First-principles data

compound	space group	functional	result
Ba2LaLuPd4P4	#12	r²SCAN	average distance from La to its 12 nearest neighbors 3.113 Å; average distance from Lu to its 12 nearest neighbors 3.063 Å
Ca2La2Zn	#63	r²SCAN	average distance from La to its 12 nearest neighbors 3.712 Å
Ca7LaZn2	#38	r²SCAN	average distance from La to its 12 nearest neighbors 3.908 Å